{"formula": "Cu1 P1 S4 Sr1", "sg": "No. 82", "xc": "r2SCAN+rVV10", "electron eff. mass (ab plane) [mₑ]": 2.4, "me* along c [mₑ]": 2.3}